Calculated properties

r2SCAN meta-GGA run on a-InGaZnO (In:Ga:Zn = 2:1:1), O atom (bonded to 3 In and 1 Ga; 3.04 Å from the defect) at an O vacancy holding one H (charge +1; as H on metal; the missing O was bonded to 1 In, 1 Ga and 2 Zn; nearest metals In at 1.9 Å, Zn at 2.0 Å, Zn at 2.1 Å, Ga at 2.2 Å and Ga at 3.6 Å) (remark: such values missed their lab check; a learned potential made the glass) finished: ¹⁷O quadrupole coupling constant (C_Q) = -2.86 MHz, quadrupole asymmetry parameter η = 0.45
HSE06 on r2SCAN geometries run on amorphous Ga-Zn oxide (Ga:Zn = 5:1), O atom (bonded to 2 Ga and 1 Zn; 3.61 Å from the defect) at interstitial H (charge -1; as H on metal; nearest metals Ga at 1.5 Å, Ga at 2.0 Å, Ga at 3.2 Å, Zn at 3.3 Å and Ga at 3.6 Å) (remark: such values missed their lab check; a learned potential made the glass; usually not the lowest form at this charge; includes a lasting rearrangement of the glass) finished: ¹⁷O quadrupole coupling constant (C_Q) = 5.74 MHz
HSE06 on r2SCAN geometries run on am-InGaZnO4, O atom (bonded to 2 In and 2 Zn; 3.02 Å from the defect) at interstitial H (charge -1; as H on metal; nearest metals Zn at 1.6 Å, Ga at 1.8 Å, Ga at 2.7 Å, In at 3.1 Å and Ga at 3.3 Å) (remark: such values missed their lab check; a learned potential made the glass; usually not the lowest form at this charge; the sign means little, as η is near 1) finished: ¹⁷O quadrupole coupling constant (C_Q) = -1.30 MHz
HSE06 on r2SCAN geometries run on a-InGaZnO (In:Ga:Zn = 1:3:6), O atom (bonded to 2 In, 1 Ga and 1 Zn; 2.82 Å from the defect) at interstitial H (charge -1; as a hydroxyl; nearest metals Zn at 2.4 Å, Zn at 2.7 Å, In at 2.7 Å, In at 2.7 Å and In at 2.8 Å) (remark: such values missed their lab check; a learned potential made the glass; metals trap two of the electrons, and in HSE06 such forms are almost never as stable as charge +1; includes a lasting rearrangement of the glass) finished: ¹⁷O quadrupole coupling constant (C_Q) = -2.18 MHz